Simulation summary

[r2SCAN+rVV10] magnesium mercury oxide MgHgO2 (R-3m): average volume per atom = 13.1 Å3/atom
[r2SCAN+rVV10] lead magnesium tin oxide PbMg2SnO6 (R-3): net magnetization = 0.00 μB/atom